Calculated properties

| Compound | Symmetry | Case | Functional | Remark | Result |
|---|---|---|---|---|---|
| Si (silicon) | Fd-3m | ordered substitutional alloy with Bi occupying 1/16 of the Si sites, neutral Si15Bi cell of symmetry F-43m, in shear on (111) along [11-2], other stresses relaxed | r²SCAN | - | Cauchy shear stress at 1.4% shear strain 0.52 GPa; Cauchy shear stress at 3.5% shear strain 1.19 GPa; Cauchy shear stress at 7% shear strain 2.16 GPa; Cauchy shear stress at 10.5% shear strain 3.01 GPa; Cauchy shear stress at 14% shear strain 4.07 GPa; Cauchy shear stress at 17.5% shear strain 5.11 GPa |
| Ge | Fd-3m | under a constant hydrostatic pressure of 8 GPa, in shear on (111) along [11-2], other stresses relaxed, stress and strain counted from the hydrostatic state | r²SCAN | - | Cauchy shear stress at 21% shear strain 5.64 GPa; Cauchy shear stress at 24.5% shear strain 5.71 GPa; Cauchy shear stress at 28% shear strain 5.56 GPa |
| AlN (aluminum nitride) | P63mc | ordered substitutional alloy with Zn occupying 1/8 of the Al sites, wurtzite structure, neutral Al7ZnN8 cell of symmetry P3m1, in shear on (10-10) along [-12-10], other stresses relaxed | GGA-PBEsol | the magnetic moment jumps along the path | Cauchy shear stress at 1.4% shear strain 1.19 GPa; Cauchy shear stress at 3.5% shear strain 2.90 GPa; Cauchy shear stress at 7% shear strain 5.57 GPa; Cauchy shear stress at 10.5% shear strain 8.52 GPa; Cauchy shear stress at 14% shear strain 11.1 GPa; Cauchy shear stress at 17.5% shear strain 13.1 GPa |
| C | P63/mmc | graphitic structure, in shear on (0001) along [2-1-10], other stresses relaxed | rev-vdW-DF2 | so low a stress is rough, and there may be a later peak | Cauchy shear stress at 1.4% shear strain 0.06 GPa; Cauchy shear stress at 3.5% shear strain 0.14 GPa; Cauchy shear stress at 7% shear strain 0.23 GPa; Cauchy shear stress at 8.8% shear strain 0.25 GPa; Cauchy shear stress at 10.5% shear strain 0.24 GPa; Cauchy shear stress at 14% shear strain 0.17 GPa |
| GaAs | F-43m | in shear on (001) along [110], other stresses relaxed | RPBE | - | Cauchy shear stress at 21% shear strain 8.13 GPa; Cauchy shear stress at 24.5% shear strain 8.71 GPa; Cauchy shear stress at 28% shear strain 8.85 GPa; Cauchy shear stress at 29.8% shear strain 8.74 GPa; Cauchy shear stress at 31.5% shear strain 8.20 GPa |
| SiC (silicon carbide) | P63mc | 4H polytype, in shear on (10-10) along [-12-10], other stresses relaxed | RPBE | - | Cauchy shear stress at 1.4% shear strain 2.64 GPa; Cauchy shear stress at 3.5% shear strain 6.56 GPa; Cauchy shear stress at 7% shear strain 12.9 GPa; Cauchy shear stress at 10.5% shear strain 18.7 GPa; Cauchy shear stress at 14% shear strain 23.9 GPa; Cauchy shear stress at 17.5% shear strain 28.2 GPa |
| GaN (gallium nitride) | P63mc | ordered substitutional alloy with Al occupying 1/2 of the Ga sites, wurtzite structure, neutral GaAlN2 cell of symmetry P3m1, Al fills whole (0001) planes, in shear on (10-10) along [-12-10], other stresses relaxed | r²SCAN | - | Cauchy shear stress at 21% shear strain 19.7 GPa; Cauchy shear stress at 24.5% shear strain 20.6 GPa; Cauchy shear stress at 28% shear strain 20.5 GPa; Cauchy shear stress at 31.5% shear strain 18.9 GPa |
| Rh (rhodium) | Fm-3m | in shear on (111) along [1-10], other stresses relaxed | RPBE | - | Cauchy shear stress at 15.1% shear strain 12.7 GPa; Cauchy shear stress at 17.5% shear strain 12.3 GPa |